First-principles data

crystal & space group & functional & plasma frequency [eV] & root-mean-square Fermi velocity [×10⁵ m/s] & λ × ρ$_0$ [×10⁻¹⁶ Ω m²] & ħω_p,min [eV] & largest principal value of ω$_p$ [eV] & resistivity × MFP along the best axis [×10⁻¹⁶ Ω m²] \\
\hline
Zn$_2$Ag$_3$Mg & Cmmm, no. 65 & r2SCAN meta-GGA & 7.79 & 12.9 & 10.9 & 7.22 & 8.33 & 9.69 \\